Simulation summary

compound & space group & system & functional & remark & result & observed \\
\hline
beta-Y2Si2O7 & C2/m & (110) surface, 16.3 Å film & HSE06@PBE & - & E$_{vac}$ − E$_{CBM}$ 1.7 eV & - \\
barium gallium nitride (Ba$_3$GaN$_3$) & - & film with its surfaces parallel to the (0001) planes, about 8 Å thick, orientation given in the ordered crystal's axes, with indium in place of the outermost gallium & PBEsol & - & mean nearest-neighbor separation 2.323 Å; height difference Δz between the highest and lowest atoms 6.027 Å; separation between a replacement atom and the closest atom in the rest of the thin film 2.115 Å & - \\
WMoN2 & Cm & - & AM05 & doubtful: it includes the strain energy of another functional's geometry & ΔE$_f$ -0.6 eV atom⁻¹ & - \\
Zr-Fe compound Zr$_2$Fe & I4/mcm & (101) surface plane, d$_{slab}$ = 8.3 Å & PBEsol & - & surface formation energy 2.0 J/m² & - \\
lanthanum aluminum germanide (LaAlGe) & - & film with its surfaces parallel to the (110) planes, ~8 Å thick, outermost Al replaced by Sn & r2SCAN & - & N(E) within ~0.2 eV of E$_F$ 0.458 states/eV per atom & - \\
Cl1 P1 Zr1 & P3m1 & neutral missing Cl atom, biaxially strained by +2.4% in the (0001) plane, cell of 27 atoms & PBE+D3(BJ) & - & largest on-site spin moment 0.063 μ_B & - \\
C1 N2 Zr3 & P$\bar{3}$m1 & - & LDA & doubtful: it includes the strain energy of another functional's geometry & ΔE$_f$ -1.8 eV atom⁻¹ & - \\
Hf2Sn2S3Se5 & Cm & sheet, 1 layer & PBE+D3(BJ) & - & calculated electronic band gap 0.9 eV & - \\
tantalum tungsten selenide (TaWSe$_4$) & C2/m & nanosheet, 3 ML & WC & - & N(E) within ~0.2 eV of E$_F$ 0.535 states/eV per atom & - \\
N2 Sb1 Th2 & I4/mmm & substitutional Bi impurity at the Sb site, -2% biaxial strain in the (001) plane, 1/5 doping & MACE-MPA-0 (machine-learned potential) & - & substitution energy 0.2 eV & - \\
Cd2 I1 P1 & P3m1 & - & r2SCAN & - & unit cell dimension a 4.387 Å; unit cell dimension c 7.726 Å; density 4.934 g/cc; mean nearest-neighbor separation 2.611 Å; shortest nearest-neighbor distance 2.449 Å & - \\
titanium niobium carbide (TiNbC$_2$) & R$\bar{3}$m & (10$\bar{1}$0) surface plane, d$_{slab}$ = 5.4 Å & PBE & - & electron work function 4.0 eV & - \\
Cd-Al compound CdAl & R$\bar{3}$m & (10$\bar{1}$0) surface plane, d$_{slab}$ = 5.1 Å & PBE & - & calculated electronic band gap 0.0 eV & - \\
wurtzite CdTe & P6$_3$mc & (11$\bar{2}$0) surface plane, d$_{slab}$ = 9.2 Å & PBEsol & - & VBM depth below vacuum 5.4 eV & CdTe (F-43m): ionisation energy 5.7 eV \\
yttrium scandium nitride (YSc$_2$N$_3$) & I4/mmm & - & AM05 & - & average volume per atom 12 Å3/atom & - \\
barium silver hafnium oxide (BaAg$_2$HfO$_4$) & C2/m & (010) surface plane, d$_{slab}$ = 5.1 Å & PBEsol & - & E$_{vac}$ − E$_{CBM}$ 3.0 eV & - \\
orthorhombic Al3 As5 Ga1 In1 & Imm2 & (100) surface, 8.1 Å film & PBE+D3(BJ) & - & VBM depth below vacuum 5.0 eV & - \\
tantalum aluminum boride (TaAlB$_4$) & Pmmm & substitutional Pb impurity at the Al site, on 1 of 4 sublattice sites & SCAN & doubtful: it includes the strain energy of another functional's geometry & substitution energy 6.0 eV & - \\
C1 Mo2 N1 Ta2 & I$\bar{4}$m2 & (100) surface plane, d$_{slab}$ = 4.3 Å & r2SCAN & - & electron work function 4.0 eV & - \\
potassium lithium silver selenide (KLiAg$_6$Se$_4$) & Cm & - & PBE & doubtful: it includes the strain energy of another functional's geometry & energy relative to the composition-weighted average of KAg$_3$Se$_2$ and LiAg$_3$Se$_2$ in their C2/m forms 20.79 meV per atom & - \\
hafnium zirconium carbide (HfZrC) & Pmn2$_1$ & (100) surface plane, d$_{slab}$ = 10.0 Å & PBEsol & - & N(E) within ~0.2 eV of E$_F$ 0.681 states/eV per atom & - \\
C2/c clinoferrosilite (FeSiO$_3$) & - & (001) surface plane, d$_{slab}$ = 5.0 Å & PBE & - & largest on-site spin moment 3.436 μ_B & - \\
rhodochrosite (manganese carbonate) & R-3c & point defect F(i)^{0}, 40-atom cell & r²SCAN+rVV10 & - & M$_{tot}$ per cell 1 μ_B; largest on-site spin moment 4.254 μ_B & - \\
molybdenum tungsten sulfide (MoWS$_4$) & Cm & nanosheet, 1 ML & PBE+D3(BJ) & - & cleaving energy 0.5 J/m² & - \\